First-principles data

Q: What does HSE06 + transition-state theory with r2SCAN prefactors give for a-In-Ga-Zn-O (In:Ga:Zn = 1:2:1) containing an H_i defect (structure 1, 171 atoms per cell) (remark: a learned potential made the glass; the activation energy is too high, to judge by measurements)?
A: The base-10 logarithm of the defect diffusivity in cm²/s at 100 °C in the +1 charge state is -18.6 and the base-10 logarithm of the defect diffusivity in cm²/s at 200 °C in the +1 charge state is -14.9.

Q: What does DFT (r2SCAN) give for ZnO (P63mc) with H on 1.39% of the O sites (5.9×10²⁰ cm⁻³) (periodic array of neutral dopants, at the undoped r2SCAN lattice, no spin-orbit coupling) (remark: the same calculation in HSE06 missed its lab check)?
A: The computed change in the gap between the host-like VBM and CBM on doping is 0.115 eV.

Task: estimate the r2SCAN ΔSCF on r2SCAN+rVV10 geometries result for a surface O atom (bonded to Si, and to V of the adsorbate; 0.1 Å above the adsorbate-free surface's top heavy atom) beside the adsorbed product of the step O-VOCl2* + H2O → O-VCl2(OH)2* (earlier: VOCl3 binds at O-H and loses Cl as HCl) on α-cristobalite SiO₂(101) with 4.9 Q³ silanols/nm² (adsorbed at a surface density of 0.61 × 10¹⁴ per cm²) (remark: its lab check passed, but had no case like this; the product may have lower forms).
Answer: binding energy Eb of the oxygen 1s level with respect to the vacuum level of the surface without adsorbates (calibrated to one measured line) 537.28 eV, O 1s binding energy shift relative to the substrate peak -0.69 eV, initial-state contribution to the O 1s core-level shift relative to the substrate peak 0.49 eV and O 1s final-state shift vs. the substrate line -1.18 eV

Q: What does RPBE//rev-vdW-DF2 give for the elementary step Co(CH₂CHCH₂)(CO)₃* → Co(CH₂CHCH₂)(CO)₂* + CO* on CoSi(100) (Co/Si termination) precovered with 2.6 CH₂CHCH₂ per nm² (1.56 nm² surface supercell) (remark: the barrier may be too high, as the path starts above the reactants' lowest state; the clean surface's value is doubtful)?
A: The change in transition-state energy from the clean surface, with both energies relative to the gas is 2.00 eV.

Q: What does r2SCAN-D4/SMD//B3LYP-D4 give for the aqueous cleavage of the In-P bond of In(OH)2(H2O)-PH2 (a cluster model of InP) by HCl (3 further explicit waters, etchant at 1 mol/L, its parts already together, a path on which the metal first binds the new group) (remark: this method missed its lab check; includes the metal's uptake of water; the metal may hold too few waters)?
A: The relative Gibbs energy of the pre-reactive complex (25 °C, separated reactants as zero) is -55.5 kJ/mol and the ΔG‡ of the first step (concerted In–Cl formation and In–O cleavage) measured from the separated reactants at 25 °C is -39.0 kJ/mol.

Q: What does r2SCAN molecular dynamics give for one impact of a neutral 25 eV Ar atom on amorphous HfO2 with 6.7 OH per nm² (incident along the normal, on a line that passes 1.81 Å from H 0.8 Å below the top and 1.95 Å from O 1.2 Å below the top, slab at 0 K) (remark: one trajectory, not a mean; a learned potential made the glass)?
A: The max. Ar depth relative to the highest host atom (positive below, negative above) is 3.13 Å, the minimum projectile–H separation during the impact is 2.03 Å, the minimum projectile–Hf separation during the impact is 1.87 Å and the minimum projectile–O separation during the impact is 1.82 Å.

Task: estimate the HSE06 on r2SCAN+rVV10 geometries result for polar orthorhombic (Pca21) ZrO2 ((011) film at +2% biaxial strain, lowest unconstrained path found for polarization reversal in 32 formula units) (remark: not checked against measurements).
Answer: ferroelectric switching barrier 29.0 meV per formula unit

Q: What does DFT (r2SCAN) give for an O atom (neighbours Ga at 1.82 Å (which has 4 O), Ga at 1.93 Å (5 O), In at 2.09 Å (6 O); 2.7 Å from the defect) at an O vacancy holding one H (charge -1; as H on metal; the missing O was bonded to 1 In and 2 Ga; nearest metals Ga at 1.7 Å, Ga at 1.9 Å, In at 1.9 Å, In at 3.2 Å and In at 3.3 Å) in amorphous In-Ga oxide (In:Ga = 2:1) (remark: such values missed their lab check; a learned potential made the glass; it may ionize in a larger cell; metals trap two of the electrons, and in HSE06 such forms are almost never as stable as charge +1)?
A: The ¹⁷O QCC (C_Q) is 5.39 MHz and the quadrupolar asymmetry parameter ηQ is 0.17.

Q: What does r2SCAN+rVV10//rev-vdW-DF2 give for C₂H₂* dissociating to CHC* + H* on Al/Cu-terminated η2-CuAl(001) (b < c < a) (remark: the same calculation in rev-vdW-DF2 missed its lab check)?
A: The forward barrier Ea,fwd, referenced to the adsorbed reactant is 1.57 eV and the transition-state energy referenced to the vapour-phase reactant is -0.50 eV.

Task: estimate the DFT (r2SCAN) result for a Zn atom (bonded to 5 O; to 4 O without the defect; 3.79 Å from the defect) at an O vacancy (charge 0; the missing O was bonded to 1 Ga and 3 Zn; nearest metals Zn at 1.2 Å, Ga at 1.9 Å, Zn at 2.3 Å, Zn at 2.6 Å and Zn at 3.6 Å) in amorphous oxide with a metal composition of In:Ga:Zn = 2:1:2 (remark: such values missed their lab check; a learned potential made the glass).
Answer: zinc-67 quadrupolar coupling C_Q 20.6 MHz and quadrupolar asymmetry parameter ηQ 0.51

Task: estimate the rev-vdW-DF2 result for the reaction SiH2I2* → SiHI2* + H* on Si-terminated C54-TiSi2(111) precovered with 4.4 CH3CH(CH3)O per nm² (1.36 nm² cell) (remark: this method missed its lab check on clean surfaces' barriers; the layer has a lower arrangement that the search missed; the surface itself rearranges; counts from the reactant's rearranged layer; the top may be too high, as its layer is in a higher form than the reactant's; the search may have missed a lower arrangement of the layer).
Answer: transition-state energy referenced to the vapour-phase reactant 1.83 eV

Q: What does r2SCAN+rVV10 give for a single Rh adatom at a B step (with a triangular microfacet) of Pt(111) (remark: this method missed its lab check on barriers; functionals disagree on its spin; the slab's magnetism may be an artefact)?
A: The terrace migration energy for hopping, upper terrace is 0.199 eV, the Ed for hopping along the lower side of the step edge is 0.480 eV, the hopping barrier for interlayer transport down the step, measured from the upper-edge site is 0.631 eV, the Ehrlich-Schwoebel (ES) barrier, hopping mechanism, as descent saddle minus terrace saddle is 0.332 eV, the push-out barrier for step descent, from the upper edge is 0.488 eV and the EES (exchange), descent saddle relative to terrace saddle is 0.190 eV.

Task: estimate the HSE06-D3(BJ)//r2SCAN+rVV10 result for the etch step F2(g) → F (on the site's neighbour Si) + F (on the site's own Si), with the surface's Si-Si parted (the first reaction of F2 near the Si-Si dimer bond of (*Si)2(*SiH)SiH; doped with As; As in place of a subsurface Si, two bonds from the site) on Si(100)-(2×1):H with one H per dimer atom (1.18 nm² supercell) (remark: a state is metallic, and so sensitive to the k-mesh; its electronic state is in doubt; its k-points omit Γ, so the gap may be too wide).
Answer: computed energy gap Eg of the thin slab with its surface states prior to the reaction 0.00 eV

Q: What does optB88-vdW//rev-vdW-DF2 give for the surface reaction Ir(CH₂CHCH₂)₃(ads) + O(ads) → Ir(CH₂CHCH₂)₂(ads) + CH₂CH(CH₂)O(ads) on Ir(111) bearing 5.0 preadsorbed O per nm² (1.61 nm² surface supercell) (remark: the same calculation in rev-vdW-DF2 missed its lab check on clean surfaces' barriers; a lower path may have been missed; only an estimate, as no saddle converged)?
A: The activation energy relative to the separately adsorbed reactants is 1.00 eV.

Task: estimate the RPBE result for a single Ni atom adsorbed on clean TaC(100) (unreacted with the surface) (remark: the same calculation in r2SCAN+rVV10 missed its lab check).
Answer: energy required to remove the adatom from the surface to vacuum as a free atom 2.99 eV

Task: estimate the DFT (r2SCAN) result for an O atom (bonded to 4 Zn; 3.66 Å from the defect) at an O vacancy (charge 0; the missing O was bonded to 4 Zn; nearest metals Zn at 1.4 Å, Zn at 1.6 Å, Zn at 1.7 Å, Zn at 2.3 Å and Zn at 3.1 Å) in amorphous In-Zn mixed oxide with a molar In-to-Zn ratio of 1:2 (remark: not checked against measurements; a learned potential made the glass; with the core hole its sign may differ).
Answer: ΔEB(O 1s, initial state) with respect to the pristine-film O average 0.09 eV and initial-state O 1s core-level binding energy shift relative to the same atom in the defect-free structure -0.03 eV

Task: estimate the harmonic transition-state theory on optB88-vdW//rev-vdW-DF2 result for the reaction Rh(acac)(cod)* → Rh(CH3C(O)CHC(CH2)O)(cod)* + H* on Rh(211) precovered with 11.2 B per nm² (1.78 nm² cell, acac: acetylacetonate, cod: 1,5-cyclooctadiene) (remark: the same calculation in rev-vdW-DF2 missed its lab check on clean surfaces' barriers; the surface itself rearranges; may be too fast, as any rise to the separated fragments isn't counted).
Answer: decadic logarithm of the forward rate coefficient in s⁻¹ at 200 °C 7.5, decadic logarithm of the forward rate coefficient in s⁻¹ at 300 °C 8.4, decadic logarithm of the forward rate coefficient in s⁻¹ at 400 °C 9.0 and log10 of the reaction probability per incident gas molecule at 300 °C 0.0

Task: estimate the DFT (r2SCAN) result for an O atom (bonded to 3 Ga; 3.97 Å from the defect) at an O vacancy (charge 0; the missing O was bonded to 2 Ga and 2 Zn; nearest metals Zn at 1.6 Å, Zn at 1.6 Å, Ga at 1.9 Å, Ga at 2.5 Å and Ga at 3.5 Å) in amorphous Ga-Zn mixed oxide with a molar Ga-to-Zn ratio of 2:1 (remark: not checked against measurements; a learned potential made the glass; with the core hole its sign may differ).
Answer: ΔEB(O 1s, initial state) with respect to the pristine-film O average 0.60 eV and initial-state O 1s core-level binding energy shift relative to the same atom in the defect-free structure -0.07 eV

Task: estimate the DFT (r2SCAN) result for an O atom (bonded to 3 Ga; 3.79 Å from the defect) at an O vacancy (charge +2; the missing O was bonded to 3 Ga; nearest metals Ga at 2.0 Å, Ga at 2.1 Å, Ga at 2.7 Å, Ga at 2.9 Å and Ga at 3.3 Å) in amorphous Ga-Zn oxide (Ga:Zn = 5:1) (remark: not checked against measurements; a learned potential made the glass; includes a lasting rearrangement of the glass; without the cell's charged background, about 0.2 eV higher per unit of positive charge; with the core hole its sign may differ).
Answer: ΔEB(O 1s, initial state) with respect to the pristine-film O average -0.29 eV and initial-state O 1s core-level binding energy shift relative to the same atom in the defect-free structure 0.20 eV

Task: estimate the LAK on r2SCAN geometries result for an O atom (bonded to 2 In and 1 Zn at 1.92 to 2.09 Å) in amorphous In-Zn mixed oxide with a molar In-to-Zn ratio of 2:1 (quenched structure 4, no defects) (remark: such values missed their lab check; a learned potential made the glass).
Answer: ¹⁷O QCC (C_Q) 4.95 MHz

Task: estimate the r2SCAN + one-dimensional multiphonon theory with HSE06 coupling result for the vacancy–boron complex (V_N–B_Al) in wurtzite aluminum nitride (total magnetic moment 1 μB for q = +2 and 0 μB for q = +1) (remark: depends on where the coupling is taken; such values missed their lab check badly, and real capture can be far faster).
Answer: direct multiphonon hole capture cross-section at 300 K, charge state +1 9.2e-19 cm²

Q: What does rev-vdW-DF2 on r2SCAN+rVV10 geometries give for one C atom on free-standing monolayer 1H-MoS2 with two S vacancies, one in each face and as close as they can be (remark: r2SCAN+rVV10 missed the one such barrier measured; partly strain, at r2SCAN+rVV10's lattice constant)?
A: The energy of the penetration transition state with respect to the isolated atom is -7.52 eV.

Task: estimate the r2SCAN+rVV10 result for polar orthorhombic (Pca21) HfO2 with Sr on 6.25% of the cation sites and W on 6.25% of the cation sites (stress-free, one quasi-random Hf28Sr2W2O64 cell).
Answer: effective CN of Sr 6.8, average bond length of Sr 2.383 Å, effective CN of Hf 6.6, average bond length of Hf 2.129 Å, effective CN of W 6.2 and average bond length of W 1.967 Å

Task: estimate the ωB97M-V//ωB97X-D3(BJ) result for the encounter complex for gas-phase conversion of WH₃Br₂ and BH₃ into WH₄Br and BH₂Br by ligand exchange (doublet state) (remark: not checked against measurements; strong spin-orbit coupling is left out).
Answer: H − H(separated reactants) at 298 K -152.6 kJ/mol